Calculated properties

- La$_2$Zn$_2$GeSn (P-6m2): PET-OMat-S (machine-learned potential) arithmetic mean of the Voigt and Reuss shear moduli 44.02 GPa, Young's modulus (Voigt–Reuss–Hill average) 107.2 GPa, elastic stiffness constant C$_{11}$ 132.9 GPa, elastic stiffness constant C$_{12}$ 37.76 GPa, elastic stiffness constant C$_{13}$ 39.30 GPa, elastic stiffness constant C$_{33}$ 84.02 GPa
- Sr$_3$SeTe$_2$ (P-3m1): PET-OMAD-S (machine-learned potential) arithmetic mean of the Voigt and Reuss shear moduli 22.72 GPa, Young's modulus (Voigt–Reuss–Hill average) 56.61 GPa, elastic stiffness constant C$_{11}$ 66.11 GPa, elastic stiffness constant C$_{12}$ 19.87 GPa, elastic stiffness constant C$_{13}$ 26.23 GPa, elastic stiffness constant C$_{33}$ 57.19 GPa
- In$_5$Sb$_3$Te$_3$ (Pmm2): GAM arithmetic mean of the Voigt and Reuss shear moduli 11.94 GPa, Young's modulus (Voigt–Reuss–Hill average) 30.19 GPa, Poisson's ratio from the Hill-averaged bulk and shear moduli 0.264, longitudinal acoustic velocity (polycrystalline average) 2.743 km s⁻¹, transverse acoustic velocity v$_T$ in polycrystalline form 1.553 km s⁻¹, Debye temperature Θ$_D$ from the average sound velocity 149.9 K
- Pd$_3$Hf (Pm-3m): DFT (r2SCAN) arithmetic mean of the Voigt and Reuss shear moduli 92.00 GPa, Young's modulus (Voigt–Reuss–Hill average) 239.3 GPa, elastic stiffness constant C$_{11}$ 295.6 GPa, elastic stiffness constant C$_{12}$ 152.0 GPa, elastic stiffness constant C$_{44}$ 108.6 GPa, highest Γ-point phonon frequency of the simulation cell 227.2 1/cm
- KBeAs (P-6m2): PET-MAD-S 1.6+D3(BJ) (machine-learned potential) arithmetic mean of the Voigt and Reuss shear moduli 34.94 GPa, Young's modulus (Voigt–Reuss–Hill average) 83.14 GPa, elastic stiffness constant C$_{11}$ 130.6 GPa, elastic stiffness constant C$_{12}$ 24.33 GPa, elastic stiffness constant C$_{13}$ 10.19 GPa, elastic stiffness constant C$_{33}$ 72.03 GPa
- Ta4NbMoC3 (P3m1): MACE-MPA-0 (machine-learned potential) arithmetic mean of the Voigt and Reuss shear moduli 108.0 GPa, Young's modulus (Voigt–Reuss–Hill average) 286.1 GPa, elastic stiffness constant C$_{11}$ 449.1 GPa, elastic stiffness constant C$_{12}$ 162.5 GPa, elastic stiffness constant C$_{13}$ 179.7 GPa, elastic stiffness constant C$_{33}$ 501.4 GPa
- ScZrZn$_2$ (Fm-3m): MACE-MPA-0 (machine-learned potential) arithmetic mean of the Voigt and Reuss shear moduli 45.04 GPa, Young's modulus (Voigt–Reuss–Hill average) 113.1 GPa, elastic stiffness constant C$_{11}$ 105.1 GPa, elastic stiffness constant C$_{12}$ 63.24 GPa, elastic stiffness constant C$_{44}$ 74.72 GPa, Poisson's ratio from the Hill-averaged bulk and shear moduli 0.256
- TaRu$_3$Si$_2$ (P4/mmm): PET-OMat-S (machine-learned potential) arithmetic mean of the Voigt and Reuss shear moduli 91.39 GPa, Young's modulus (Voigt–Reuss–Hill average) 243.4 GPa, elastic stiffness constant C$_{11}$ 413.2 GPa, elastic stiffness constant C$_{12}$ 140.6 GPa, elastic stiffness constant C$_{13}$ 174.6 GPa, elastic stiffness constant C$_{33}$ 364.6 GPa
- CoPt$_5$ (P4/mmm): EAM (force field) arithmetic mean of the Voigt and Reuss shear moduli 67.97 GPa, Young's modulus (Voigt–Reuss–Hill average) 188.1 GPa, elastic stiffness constant C$_{11}$ 381.8 GPa, elastic stiffness constant C$_{12}$ 210.1 GPa, elastic stiffness constant C$_{13}$ 236.7 GPa, elastic stiffness constant C$_{33}$ 300.5 GPa
- BiAlF$_6$ (R-3): vdW-DF3-opt2 (remark: doubtful: it relaxed to a cell whose proportions differ from the given one's by over 8%) arithmetic mean of the Voigt and Reuss shear moduli 24.33 GPa, Young's modulus (Voigt–Reuss–Hill average) 56.41 GPa, elastic stiffness constant C$_{11}$ 54.68 GPa, elastic stiffness constant C$_{12}$ -4.55 GPa, elastic stiffness constant C$_{13}$ 23.71 GPa
- HfRhPtAl (I-4m2): PET-OMat-S (machine-learned potential) arithmetic mean of the Voigt and Reuss shear moduli 37.95 GPa, Young's modulus (Voigt–Reuss–Hill average) 106.5 GPa, elastic stiffness constant C$_{11}$ 195.9 GPa, elastic stiffness constant C$_{12}$ 191.0 GPa, elastic stiffness constant C$_{13}$ 150.9 GPa, elastic stiffness constant C$_{33}$ 275.9 GPa
- NaBC (P-6m2): PET-OMAD-S (machine-learned potential) arithmetic mean of the Voigt and Reuss shear moduli 90.51 GPa, Young's modulus (Voigt–Reuss–Hill average) 234.9 GPa, elastic stiffness constant C$_{11}$ 497.5 GPa, elastic stiffness constant C$_{12}$ 182.4 GPa, elastic stiffness constant C$_{13}$ 51.35 GPa, elastic stiffness constant C$_{33}$ 286.1 GPa
- ScNiAl (P63/mmc): PET-OMat-S (machine-learned potential) arithmetic mean of the Voigt and Reuss shear moduli 41.31 GPa, Young's modulus (Voigt–Reuss–Hill average) 109.1 GPa, Poisson's ratio from the Hill-averaged bulk and shear moduli 0.321, longitudinal acoustic velocity (polycrystalline average) 5.893 km s⁻¹, transverse acoustic velocity v$_T$ in polycrystalline form 3.027 km s⁻¹, Debye temperature Θ$_D$ from the average sound velocity 400.2 K
- BaAuGa$_3$ (I4mm): PET-OMat-S (machine-learned potential) arithmetic mean of the Voigt and Reuss shear moduli 25.59 GPa, Young's modulus (Voigt–Reuss–Hill average) 65.59 GPa, elastic stiffness constant C$_{11}$ 82.07 GPa, elastic stiffness constant C$_{12}$ 28.90 GPa, elastic stiffness constant C$_{13}$ 36.22 GPa, elastic stiffness constant C$_{33}$ 84.70 GPa
- TiSiO$_4$ (C222$_1$): DFT-PBEsol arithmetic mean of the Voigt and Reuss shear moduli 25.91 GPa, Young's modulus (Voigt–Reuss–Hill average) 72.10 GPa, Poisson's ratio from the Hill-averaged bulk and shear moduli 0.391, longitudinal acoustic velocity (polycrystalline average) 8.765 km s⁻¹, transverse acoustic velocity v$_T$ in polycrystalline form 3.707 km s⁻¹
- Mg$_2$Hg$_2$SeS$_3$ (Pm): PET-OMAD-S (machine-learned potential) arithmetic mean of the Voigt and Reuss shear moduli 14.84 GPa, Young's modulus (Voigt–Reuss–Hill average) 40.76 GPa, highest Γ-point phonon frequency of the simulation cell 343.1 1/cm, ΔH$_{mix}$ relative to MgHgSe$_2$ (Pmn21) and MgHgS$_2$ (Pmn21) 15.22 meV/atom, Poisson's ratio from the Hill-averaged bulk and shear moduli 0.373, longitudinal acoustic velocity (polycrystalline average) 3.739 km s⁻¹